Computed values

crystal; symmetry; case; functional; remark; result
Heusler NbCo₂Al; -; Mg on the Co site, 25% Mg; MS-B86bl; -; "DOS near EF (about ±0.4 eV) 0.374 states/eV per atom; spin polarisation of the electronic states near the Fermi level 56.08 %; total spin magnetic moment of the cell 2.984 Bohr magnetons; largest single-site spin moment (m_max) 1.394 Bohr magnetons"
CaCo2SiGe; I4mm; -; r2SCAN+SOC; -; DOS near EF (about ±0.4 eV) 0.442 states/eV per atom
PtCuTe₄; No. 10; Co on the Cu site, 1 in 8; HSE06; -; DOS near EF (about ±0.4 eV) 0.364 states/eV per atom
Au; -; -; HSE12; doubtful; DOS near EF (about ±0.4 eV) 0.295 states/eV per atom